Calculated properties

compound & symmetry & system & theory & result \\
\hline
CeAg2Ga & Fm-3m, #225 & - & r2SCAN & lowest zone-centre optic mode frequency (negative when imaginary) 83.18 cm⁻¹ \\
Ba2LaTaO6 & P21/c & - & PBEsol & lowest zone-centre optic mode frequency (negative when imaginary) 33.65 cm⁻¹; direction-averaged optical dielectric constant 4.732; static refractive index n(0) averaged over directions 2.175 \\
CsAuF6 & R-3, #148 & (10-10)-plane biaxial strain: -2% & r2SCAN & lowest zone-centre optic mode frequency (negative when imaginary) 63.94 cm⁻¹; direction-averaged optical dielectric constant 2.486; static refractive index n(0) averaged over directions 1.577 \\
TiTaWPt & P4mm, #99 & - & MACE-MPA-0 (machine-learned potential) & lowest zone-centre optic mode frequency (negative when imaginary) 88.84 cm⁻¹ \\